DFT results

HSE06 gives a gallium-for-aluminum substitution neighboring a missing nitrogen atom (Ga_Al–v_N) in aluminum nitride (AlN) (charge -2, spin 1/2, about Cs symmetry, nucleus: Al with 4 N at 1.86 to 1.90 Å, 5.25 Å from the atom with the most spin, mean of 2 alike) (remark: the isotropic part lacks core polarization) a ²⁷Al principal hyperfine constant Aii (smallest in magnitude) of 24.7 MHz, a principal ²⁷Al hyperfine coupling of second-largest magnitude of 24.9 MHz and a largest-magnitude principal value of the ²⁷Al hyperfine tensor of 29.6 MHz. HSE06 gives a nitrogen-for-oxygen substitution neighboring a zinc-for-aluminum substitution (N_O–Zn_Al) in alpha-alumina (space group R-3c) (charge +1, spin 1/2, about C1 symmetry, nucleus: Al with 5 O at 1.86 to 1.96 Å and 1 N at 2.03 Å, 2.03 Å from the atom with the most spin) (remark: this charge is never the stable one; the isotropic part lacks core polarization) a ²⁷Al principal hyperfine constant Aii (smallest in magnitude) of -18.6 MHz, a principal ²⁷Al hyperfine coupling of second-largest magnitude of -20.7 MHz and a largest-magnitude principal value of the ²⁷Al hyperfine tensor of -21.1 MHz.